Crystal	Symmetry	Method	Result
BiBa2SbS5	Cmc21, no. 36	r2SCAN+rVV10	mean atoms-in-molecules (AIM) basin volume for Ba 26.7 Å^3; mean atoms-in-molecules (AIM) basin volume for Bi 22.8 Å^3; mean atoms-in-molecules (AIM) basin volume for Sb 23.4 Å^3; mean atoms-in-molecules (AIM) basin volume for S 30.3 Å^3
Ga2Se5	I4/m, no. 87	r2SCAN+rVV10 shifted to the HSE06 gap	n(0) 3.17; electronic part of the relative permittivity (ε_el) 10.0; optical constant n at 589 nm 3.76; static electronic birefringence 0.701; birefringence (λ = 589 nm) 1.219; threshold energy for direct absorption of 1 per micrometer 2.36 eV
Cd2ThBa2Sb4	C2/m, no. 12	HSE06 hybrid DFT	theoretical minimum direct band gap 0.44 eV; theoretical band gap including spin-orbit coupling 0.22 eV; theoretical direct gap E_g,dir with spin-orbit coupling included 0.25 eV
RhGeTe	Pbca	r2SCAN with spin–orbit coupling	hole-band spin splitting 0.00 meV; linear-in-k valence-band spin-splitting parameter 0.00 eV Å; CB spin splitting 0.00 meV; CB spin-splitting coefficient α 0.00 eV Å
W3Y2Ba6O18	R-3m, no. 166	HSE06 hybrid DFT	theoretical bandgap energy 4.1 eV
Na2CeMnS4	Imma	r2SCAN meta-GGA	ΔH_f -1.6 eV per atom
Ir19Mg10B16	I-43m, no. 217	r2SCAN meta-GGA	iridium 5d occupation number per atom 8.0; Ir 5d-band center vs. E_F (occupied states) -3.78 eV; boron 2p occupation number per atom 2.7; B 2p-band center vs. E_F (occupied states) -4.91 eV
TcS2O8	C2/c, no. 15	HSE06 hybrid DFT	theoretical bandgap energy 3.7 eV
Al2Ir2Ca	P4/nmm, no. 129	r2SCAN meta-GGA	interband ε_2 at 3 eV 13; interband ε_2 at 5 eV 4.9
Pt3RhSr2	R-3m, no. 166	r2SCAN meta-GGA	electronic density of states N(E_F) with SO coupling 0.35 per eV per atom
Y2Sb2O	C2/m, no. 12	r2SCAN+rVV10	N(E_F) 0.18 per eV per atom
NaTiVO5	C2/c	r2SCAN shifted to the HSE06 gap	n(0) 2.15; electronic part of the relative permittivity (ε_el) 4.62; optical constant n at 589 nm 2.24; static electronic birefringence 0.190; birefringence (λ = 589 nm) 0.220; Abbe number 17